Task: estimate the HISS result for a Si dangling bond (backed by three O) near the interface of SiO2 on Si(110) (4.3 Å into the amorphous SiO2 from interface 2, total charge 0, reaction: Si• + H2O → Si-OH + H) (remark: one path at one site in one model; an end point may not be fully relaxed; not checked against measurements).
Answer: energy of the final state relative to the neutral dangling bond alone and H2O in the gas -0.51 eV

Task: estimate the DFT (r2SCAN) result for selenium replacing oxygen (SeO) in normal spinel magnesium aluminate.
Answer: Bader charge of the Se atom (defect charge +4) 0.76 e, Bader charge of the Se atom (defect charge +1) -0.98 e and Bader charge of the Se atom (defect charge 0) -1.59 e

Task: estimate the r2SCAN molecular dynamics result for the recoil ejection of AlCl from the surface of rearranged form of amorphous Al2O3 with OH, then modified (added HCl: 0.9 per nm²) (kick along the outward normal to the group fragment of 1 Al and 1 Cl as a whole, which has 4 Al-O bonds to the surface and whose Al lies 2.50 Å below the highest atom, 1.11 nm² cell at 0 K, one trajectory after a recoil of 20.39 eV) (remark: a learned potential made the glass).
Answer: rise of the fragment of 1 Al and 1 Cl (at 65.42 fs) 3.51 Å, rise of the fragment of 1 Al and 1 Cl (at 80.42 fs) 4.05 Å and rise of the fragment of 1 Al and 1 Cl (at 93.92 fs) 4.51 Å

Q: What does r2SCAN+rVV10 give for the band of the bend of CH bonded to two C and Ir (mixed with the rock of CH2 bonded to two C; the 7th highest in wavenumber of 8 such; one mode per cell) at the reacting site after the step O-H* + Ir(EtCp)(cod) → O-Ir(cod)* + EtCpH (cod = 1,5-cyclooctadiene) on α-cristobalite SiO2(101) with 4.9 single silanols per nm² (1.6 nm² cell) (remark: not checked against measurements; the product may have lower forms)?
A: The infrared intensity (per cell, field normal to the surface) is 2.2 km/mol.

Task: estimate the r2SCAN ΔSCF on r2SCAN+rVV10 geometries result for a C atom (bonded to 3 H and Al; one of 2 alike) of intact adsorbed AlMe2(OiPr) on Ir(111), with a quarter layer of O in fcc hollows (2×2) (coverage 0.98 per nm²) (remark: not checked against measurements; at best metastable, as a reacted form is lower).
Answer: initial-state part of the C 1s shift (relative to C bonded to 3 H and Al in gaseous AlMe2(OiPr), after adding the adsorbate-free surface's work function) 0.16 eV

Q: What does LC-ωPBE-D3(BJ)/SMD//B3LYP-D4 with no outer waters and a literature proton hydration energy give for the aqueous half-reaction [CuF3(H2O)3] + e⁻ ⇌ [CuF3(H2O)]⁻ + 2 H2O (remark: the same calculation in ωB97M-V/SMD missed its lab check; the method's mean absolute error on like measurements is 0.44 V)?
A: The standard reduction potential vs SHE is 2.62 V.

Q: What does r2SCAN on HSE06 geometries give for a sulfur–vacancy defect pair (SC–VC) in cubic diamond (carbon) (charge -1, spin 1/2, about D3d symmetry, nucleus: S with 6 C at 1.97 Å, part of the defect and with the most spin)?
A: The quadrupole coupling eQVzz/h of ³³S is -13.5 MHz and the net spin on the atom (in its Voronoi cell) is 0.169 electrons.

Q: What does DFT (r2SCAN) give for the Σ51 (117)[1-10] symmetric tilt grain boundary in fcc Cu (pulled along its normal at 0 K with the lateral lattice held, 48-site bicrystal 2.5 Å across at its narrowest with boundaries 12 Å apart, 450 eV cutoff, strain counted from the clean bicrystal's length)?
A: The distance between the Cu-Cu neighbours that the load stretches most (at 0% strain) is 2.60 Å and the radius of the largest void, to the nearest nucleus (at 0% strain) is 1.9 Å.

Task: estimate the r2SCAN+rVV10 result for H-passivated 4H-SiC(0001), one H per surface Si, after H→I exchange of 6.1 atoms per nm² (0.98 nm² cell) (remark: on the hexagonally stacked one of this polytype's two terraces; this method missed its lab check on level shifts).
Answer: highest occupied level of the slab's upper half (relative to vacuum) -5.29 eV and lowest unoccupied level of the slab's upper half (relative to vacuum) -3.64 eV

Q: What does r2SCAN molecular dynamics give for a recoiling P atom in gallium phosphide (space group F-43m, no. 216) (bonded to 4 Ga, 144-atom cell at 0 K, kicked along [1 0.08 0.09], 55° from pointing at a bonded neighbour, on a line that passes 1.4 Å from the Ga atom 4.3 Å ahead)?
A: The greatest kinetic energy of any other atom (after a recoil of 6.91 eV) is 0.9 eV, the greatest kinetic energy of any other atom (after a recoil of 9.95 eV) is 2.4 eV, the greatest kinetic energy of any other atom (after a recoil of 11.9 eV) is 1.4 eV, the greatest kinetic energy of any other atom (after a recoil of 14.3 eV) is 2.5 eV, the greatest kinetic energy of any other atom (after a recoil of 15.7 eV) is 1.7 eV and the greatest kinetic energy of any other atom (after a recoil of 17.2 eV) is 2.1 eV.

Q: What does LAK on r2SCAN geometries give for GaAlAs2 (P-4m2) with Mg on 12.5% of the Ga sites (1.4×10²¹ cm⁻³) (ordered alloy, periodic array of neutral dopants, at the undoped r2SCAN lattice, no spin-orbit coupling) (remark: the same calculation in HSE06 missed its lab check)?
A: The rise of the absorption edge is 0.449 eV, the optical effective mass of the holes is 0.578 m_e and the unscreened plasma energy is 1.81 eV.

Task: estimate the RPBE//rev-vdW-DF2 result for Co(CO)3(NO) adsorbed on the mixed cobalt/silicon-terminated (100) face of CoSi already covered with 4.3 iodine atoms per square nanometer (1.17 nm² cell) (remark: the same calculation in rev-vdW-DF2 missed its lab check on clean surfaces; the surface itself rearranges; an adsorbed state may be short-lived).
Answer: adsorption energy (negative if bound) 0.82 eV

Q: What does r2SCAN+rVV10 give for the reaction Si-H* + SiH2(NMe2)2 → Si-SiH2(NMe2)* + HNMe2 (ligand exchange on a hydrogen-ended surface) on hydrogen-passivated Si(100)-2×1 surface with one H bonded to each dimer Si atom (1.18 nm² cell) (remark: its k-points omit Γ, so the gap may be too wide)?
A: The highest occupied level of the slab (before the step, relative to vacuum) is -5.25 eV, the lowest unoccupied level of the slab (before the step, relative to vacuum) is -3.56 eV and the highest occupied level of the slab (after the step, with any gaseous product gone, relative to vacuum) is -5.00 eV.

Q: What does PBE0-D3(BJ)/SMD//B3LYP-D4 give for the reaction in water from reactants Si(NH2)(SiH3)2(NHSiH3) and H3PO4 to products SiH3(NH2) and Si(NH2)(SiH3)2(OP(O)(OH)2) (undissociated molecules at 1 mol/L in pure water, no explicit solvent) (remark: checked against only a few measurements)?
A: The Gibbs energy of reaction at 25 °C is -43.7 kJ/mol.

Q: What does DFT (r2SCAN) give for an O atom (bonded to 2 In and 2 Zn; 3.33 Å from the defect) at interstitial H (charge +1; as a hydroxyl; nearest metals Zn at 2.4 Å, Zn at 2.4 Å, Zn at 2.6 Å, Zn at 2.6 Å and In at 2.6 Å) in amorphous In-Zn-O with In:Zn = 1:3 (remark: not checked against measurements; a learned potential made the glass; without the cell's charged background, about 0.2 eV higher per unit of positive charge; with the core hole its sign may differ)?
A: The initial-state O 1s binding-energy shift (relative to its element's mean in the defect-free film) is 0.06 eV and the initial-state O 1s binding-energy shift (relative to the same atom without the defect) is 0.10 eV.

Q: What does DFT (r2SCAN) give for Y at the symmetric Σ17 [001] tilt grain boundary with (530) boundary plane in bcc Mo (substituting for Mo 0.5 Å from the boundary plane, one solute atom per 0.87 nm²) (remark: this method missed its lab check)?
A: The segregation energy from a substitutional site in bulk Mo (negative if bound) is 0.06 eV.

Q: What does r2SCAN+rVV10 give for one Mn atom on free-standing pristine monolayer 1H-WSe2, at 4% biaxial tension (where it lands) (remark: this method missed its lab check)?
A: The distance from the sheet's mid-plane is 3.27 Å.

Q: What does rev-vdW-DF2 give for the band of the antisymmetric C-H stretch of CH3 bonded to N (the 2nd highest in wavenumber of 3 such; 4 modes per cell) at the reacting site after the step N-H* + Hf(NMe2)4 → N-Hf(NMe2)3* + HNMe2 on Si3N4 (amorphous, surface NH2: 4.3 nm⁻², surface NH: 4.3 nm⁻²) (1.2 nm² cell) (remark: one small patch, and a learned potential made the glass; the product may have lower forms)?
A: The mean length of the stretching bonds is 1.105 Å.

Task: estimate the harmonic transition-state theory on RPBE//rev-vdW-DF2 result for the reaction Al(C2H5)3* → Al(C2H5)2* + C2H5* on Al-terminated γ-TiAl(110) precovered with 3.7 N(CH3)2 per nm² (1.37 nm² cell) (remark: the barrier may be far too high, as the path may not begin at the reactant's lowest pose; the layer rearranges into a higher form than its reference, and a lower one may exist; getting through the layer probably has a higher barrier; may be too fast, as any rise to the separated fragments isn't counted).
Answer: log10 of the reaction probability per collision from the gas (300 °C, if the layer doesn't block it) -26.5

Task: estimate the PBEsol on HSE06 geometries result for Pt on Ge's site in diamond-cubic Ge (space group Fd-3m) (at the measured lattice, charge +1, spin 1/2, about C3v symmetry, nucleus: Ge with 4 Ge at 2.45 Å, 8.05 Å from the atom with the most spin, mean of 3 alike) (remark: sensitive to the k-mesh; rough, as it's sensitive to the k-mesh; the isotropic part lacks core polarization).
Answer: isotropic ⁷³Ge hyperfine coupling a -8.16 MHz and axial ⁷³Ge hyperfine coupling b (A∥ = a + 2b) -0.24 MHz

Task: estimate the optB86b-vdW on r2SCAN geometries result for vacancy-mediated manganese diffusion in vanadium nitride (space group P-6m2, no. 187) (on N's site, paired with a vacancy of N) (remark: not checked against measurements).
Answer: solute-vacancy binding energy (positive if they attract) 0.45 eV

Task: estimate the r2SCAN+rVV10 result for FE PbTiO3 (tetragonal, P4mm, (001) orientation) between the Ru-terminated faces of two RuAl(001) electrodes shorted together (16 cation planes thick, ending in TiO2 below and PbO above, CsCl-type RuAl strained to fit the film, abrupt single-domain model, polarized away from the top interface) (remark: not checked against measurements; the electrode is strained by up to 8.0%).
Answer: out-of-plane strain in the film's middle (relative to the bulk at the same in-plane lattice) -1.1 %

Q: What does ωB97M-V/SMD//B3LYP-D4 give for the intermediate for Ge-O bond breaking in GeO2 wet etching by aqueous F⁻ (cluster model Ge(OH)3-OGe(OH)3) (2 further explicit waters, etchant at 1 mol/L, associative path; at this point: adduct)?
A: The Ge-O Wiberg bond order (bond to the leaving group) is 0.55, the intrinsic atomic orbital charge on the central Ge is 1.76 e, the intrinsic atomic orbital charge on the leaving O is -0.95 e and the Ge-F Wiberg bond order (new bond) is 0.48.

Task: estimate the DFT (r2SCAN) result for B on Mg's site next to F on O's site in MgO (space group Fm-3m) (charge +2, Cs symmetry, atom: the defect's F, with 5 Mg as neighbours).
Answer: single-atom (Einstein) wavenumber (stiffest axis, with all other atoms held) 324 cm-1, single-atom (Einstein) wavenumber (middle axis, with all other atoms held) 300 cm-1 and single-atom (Einstein) wavenumber (softest axis, with all other atoms held) 296 cm-1

Task: estimate the rev-vdW-DF2//r2SCAN+rVV10 result for the reaction Ni* + HCOOH(g) → Ni(HCOO)(g) + 0.5 H2(g) at the added Ni atom (originally bonded to 3 Ni) on Ni(111) surface with an adatom (1.30 nm² cell) (remark: not checked against measurements).
Answer: overall reaction energy per atom removed 2.23 eV

Q: What does LAK on r2SCAN geometries give for an O atom (bonded to 1 Ga and 2 Zn at 1.85 to 1.93 Å) in amorphous Ga-Zn oxide (Ga:Zn = 1:5) (defect-free, quenched sample 4) (remark: such values missed their lab check; a learned potential made the glass)?
A: The quadrupole coupling C_Q of ¹⁷O is 4.00 MHz.

Q: What does r2SCAN on r2SCAN+rVV10 geometries give for a Cl atom (bonded to Cl) of intact adsorbed Cl2 on hydroxylated w-ZnO(0001) with a bridging OH coverage of 5.6 nm⁻² (coverage 0.92 per nm²) (remark: the slab has an unscreened polarization field; partly dissociated, with a bond stretched by over 18%; at best metastable, as a reacted form is lower; a bond of the surface opens; less sure, as electrons probably drifted into a level that the hole pulls down)?
A: The Bader charge of Cl (with the core hole, counting its charge) is 0.07 e and the adsorbate's gain of Bader electrons with the core hole (which overstates the charge transfer) is 0.48.

Task: estimate the rev-vdW-DF2 result for *SiH3N(CH3)2 decomposition to *N(CH3)2 + *SiH3 over the Si-terminated (10-12) facet of NbSi2 already covered by 6.5 Br adatoms per nm² (1.53 nm² cell) (remark: the surface itself rearranges).
Answer: N-Si distance in the transition state (breaking bond) 2.80 Å, magnitude of the transition state's imaginary frequency (rigid slab) 110 cm-1, net Bader charge on the adsorbate in the transition state -0.99 e and zero-point correction to the forward barrier -0.02 eV

Q: What does HSE06 on r2SCAN geometries give for an O atom (bonded to 1 In, 1 Ga and 1 Zn; 3.14 Å from the defect) at interstitial H (charge -1; as H on metal; nearest metals In at 1.8 Å, In at 2.7 Å, Zn at 2.8 Å, Zn at 2.9 Å and Zn at 3.5 Å) in amorphous mixed oxide of indium, gallium and zinc in the atomic proportions 2:1:1 (remark: such values missed their lab check; a learned potential made the glass; usually not the lowest form at this charge; the sign means little, as η is near 1)?
A: The quadrupole coupling C_Q of ¹⁷O is -5.24 MHz.

Q: What does HSE06 ΔSCF on r2SCAN geometries give for Ca on Ga's site next to a vacancy of N in wurtzite GaN (space group P63mc) (charge +2, atom: Ca with 3 N at 2.22 to 2.26 Å, part of the defect) (remark: such values missed their lab check, which had only other elements)?
A: The core-level Ca 2p binding-energy shift (relative to Ca on Ga's site at charge -1) is 2.58 eV.

Q: What does PBEsol ΔSCF on HSE06 geometries give for an O atom (bonded to 1 H at 0.99 Å and 2 Al at 1.78 to 1.85 Å; bonded to the added H; 2.4 Å into the amorphous Al2O3 from the interface) at an O vacancy with added H (charge +3; 2.6 Å into the amorphous Al2O3 from the interface) in a stack of non-crystalline Al2O3 layer over a non-crystalline InGaZn4O7 underlayer (remark: atoms' shifts narrowly missed their lab check; one small model of the interface; includes a wider rearrangement of the stack; atoms move off their sites; the passivant doesn't stay bonded at the defect)?
A: The core-level O 1s binding-energy shift (relative to the mean line inside the amorphous Al2O3 without the defect) is 2.11 eV, the initial-state part of the O 1s shift (relative to the mean line inside the amorphous Al2O3 without the defect) is 1.65 eV and the final-state (screening) part of the O 1s shift (relative to the mean line inside the amorphous Al2O3 without the defect) is 0.46 eV.

Task: estimate the hybrid DFT (HSE06) result for an adatom of Ni on free-standing monolayer MoS2 (2H) under 2% biaxial compression.
Answer: most stable charge with Fermi level in mid gap 0.00 e, highest stable charge 1 e and lowest stable charge 0.00 e